crystal; space group; method; total energy with respect to the P4/mmm structure [meV/atom]
calcium strontium tin oxide CaSrSn2O6; Amm2; rigid-ion Morse (force field); -0.09